La2CrMoO8 [C2] by PBEsol => volume 13 Å³/atom
hafnium nickel silicide HfNi₂Si₂ [#139] by MS-PBEl => calculated band gap 0.0 eV
Li-Ru compound LiRu [#187] by HSE06 => calculated band gap 0.0 eV
Al3W2Mo [P2/m] by PET-OMat-S (machine-learned potential) => formation energy 0.0 eV/atom
Cd5S3Te2 [I-4m2], -0.75% uniaxial strain along [001] by r2SCAN => lowest optical phonon at the zone centre (negative if imaginary) 28.31 cm⁻¹
Cs2NaLuCl6 double perovskite [Fm-3m] by WC => calculated band gap 5.2 eV
Sc-Ti compound ScTi₇ [#187] by r2SCAN => density 4.376 g/cm³, mean distance to the nearest neighbour 2.894 Å, lattice constant a 5.974 Å, lattice constant c 4.666 Å, mean distance from Ti to its 12 nearest neighbours 2.942 Å, mean distance from Sc to its 12 nearest neighbours 2.961 Å
copper mercury gallium telluride CuHgGaTe₃ [#8] by PBEsol (remark: without LO-TO splitting) => highest zone-center phonon frequency 209 cm-1
lithium hafnium bromide Li₂HfBr₆ [#148] by r2SCAN => hole mass (harmonic mean over directions) 1.419 m_e, highest zone-centre vibration of the computed cell 268.4 cm⁻¹
AsGaSSi [#156] by r²SCAN+D3(BJ) => calculated smallest direct gap 1.730 eV
Cl₃Li₇O₂ [#139] by PBEsol => elastic constant C33 83.38 GPa, elastic constant C44 32.22 GPa, Poisson's ratio (Hill average) 0.227, longitudinal speed of sound in a polycrystal 6.583 km/s, transverse speed of sound in a polycrystal 3.915 km/s, elastic Debye temperature 558.7 K
HfPdSn [Cmcm] by r2SCAN => density 11.82 g/cm³, mean distance to the nearest neighbour 2.798 Å, lattice constant a 4.668 Å, lattice constant b 8.087 Å, lattice constant c 6.007 Å, mean distance from the Sn site to its 9 nearest neighbours 2.937 Å